Calculations on a single Ga adatom on Pd(111) with transition-state theory on PBEsol (remark: the same calculation in r2SCAN+rVV10 missed its lab check on barriers; only a scale, as the barrier is under 3 kT) yield a surface-diffusion hop rate per path, lowest-barrier direction, 400 °C of 1.3e+11 s⁻¹.
With r2SCAN+rVV10, we obtain for polar orthorhombic (Pca21) Hf₀.₅Zr₀.₅O₂ (0% biaxial strain relative to the polar phase's (101) plane, lowest-energy orientation for this phase, one Hf₁₆Zr₁₆O₆₄ SQS cell) an average volume per cation of 33.49 Å^3 and an in-plane film stress, averaged over the two in-plane directions (tensile > 0) of -0.1 GPa.
Calculations on Pd on In's site in InAlP2 (space group P-4m2) with HSE (remark: less sure for a partly filled d or f shell) yield a (+1/0) charge transition level above the VBM of 0.31 eV, a (+1/0) charge transition level below the CBM of 1.96 eV, a (0/-1) charge transition level above the VBM of 0.87 eV, a (0/-1) charge transition level below the CBM of 1.39 eV, a (-1/-2) charge transition level above the VBM of 1.51 eV and a (-1/-2) charge transition level below the CBM of 0.75 eV.
Calculations on a single Nb adatom on bare NiAl(110) with transition-state theory on r2SCAN+rVV10 (remark: this method missed its lab check on barriers) yield a k_hop,2 per path, second-easiest direction (T = 25 °C) of 0.19 s⁻¹, a k_hop,2 per path, second-easiest direction (T = 100 °C) of 96 s⁻¹, a k_hop,2 per path, second-easiest direction (T = 250 °C) of 120000 s⁻¹ and a k_hop,2 per path, second-easiest direction (T = 400 °C) of 6e+06 s⁻¹.
Calculations on the reaction Si3H8* → SiH3SiH2* + SiH3* on Si-terminated C54-TiSi2(111) precovered with 3.9 (Cp) per nm² (periodic surface cell of 1.82 square nanometres) with RPBE//rev-vdW-DF2 (remark: it may split as it lands; the layer has a lower arrangement that the search missed; the saddle has no imaginary mode on a rigid slab; the layer rearranges into a higher form than its reference, and a lower one may exist; DFT didn't follow the whole path; the reactant is unbound in this method, so this means little) yield a reaction barrier measured from the adsorbed reactant of 3.56 eV.
Calculations on arsenic atoms randomly occupying rhodium lattice sites in Rh (space group Fm3̄m, No. 225) (defect-to-lattice-site ratio 12.0:100, frozen ions, orientationally averaged) with LDA + Kubo-Greenwood on PBEsol geometries yield a ρ_res of 46.4 uOhm cm and a concentration-normalised residual resistivity of the defects of 3.9 μΩ cm per % of sites.
Calculations on Ca_Sn in cassiterite (SnO₂) (charge +1, spin 3/2, about Cs symmetry, nucleus: Ca with 6 O at 2.16 to 2.36 Å, part of the defect, 2.29 Å from the atom with the most spin) with DD-PBE0 on HSE06 geometries (remark: the ground state is unsure; the isotropic part lacks core polarization) yield a ⁴³Ca Fermi-contact hyperfine constant of 2.91 MHz and an anisotropic ⁴³Ca hyperfine constant b (A∥ = a + 2b) of -0.09 MHz.
With G0W0@ωB97X-D3(BJ)//ωB97X-D3(BJ), we obtain for gaseous 1,4-C6H4(NH2)2 (name: 1,4-diaminobenzene) a binding energy of occupied level 1, counted from the highest, with levels of like energy grouped of 7.2 eV, a binding energy of occupied level 2, counted from the highest, with levels of like energy grouped of 9.0 eV, a binding energy of occupied level 3, counted from the highest, with levels of like energy grouped of 10.0 eV, a binding energy of occupied level 4, counted from the highest, with levels of like energy grouped of 11.9 eV, a binding energy of occupied level 5, counted from the highest, with levels of like energy grouped of 12.0 eV and a binding energy of occupied level 6, counted from the highest, with levels of like energy grouped of 13.1 eV.